- Ge3Si3N8 (Cc), vanadium substitutional on Ge (site 2 of 3), 1 of 6 replaced: LDA largest atomic spin magnetic moment 0.902 μB
- MgCr2Se4 (Fd-3m): PBE volume per atom 22.2 Å3/atom
- PbSnTe2 (P4/mmm), (110) face, film 9.6 angstroms in thickness: LDA ionization potential (IP) 4.47 eV
- Sn3Si4Ge (Cm): PET-MAD-S 1.6 (machine-learned potential) volume per atom 25.7 Å3/atom
- LaY (P3m1), (11-20) face, film 7.4 angstroms in thickness: PBE E_vac − EF 2.80 eV
- Ti3GeO8 (P3m1): PBEsol D_calc 2.035 g cm⁻³, mean nearest-neighbour distance 1.776 Å, length of lattice vector a 5.830 Å, lattice parameter c 9.541 Å, average distance d_avg from Ti to the 4 nearest atoms 1.801 Å, average distance d_avg from Ge to the 4 nearest atoms 1.743 Å
- GdScO3 (Pnma), (001) face, film 10.9 angstroms in thickness: r²SCAN magnetic moment per atom 1.40 μ_B/atom
- Ca9Sn2GeO3 (P-3m1): B3LYP calculated energy band gap 0.87 eV
- R-phase BiFeO3, Pb substitutional on Fe, 1 of 6 replaced: r²SCAN total spin magnetic moment of the cell 4 μB, largest atomic spin magnetic moment 3.968 μB
- Mg2PCl (P-6m2), (11-20) face, film 6.7 angstroms in thickness: LDA (remark: doubtful: it includes the strain energy of another functional's geometry) surface formation energy 0.47 J/m2
- Cd2AsBr (P3m1): PBEsol+D3(BJ) calculated energy band gap 0.00 eV
- Ga4ScAlN6 (Cm), S substitutional on N (site 2 of 6), 1 of 18 replaced: LDA calculated largest eigenvalue gap in the neighborhood of the Fermi level 2.082 eV, calculated energy gap between occupied and unoccupied states 0.000 eV